Computed values

Q: What does vdW-DF3-opt2 give for Be3HgS4 (P-43m, cubic)?
A: The energy of mixing from BeS and HgS in the F-43m structure is 108.6 meV/atom.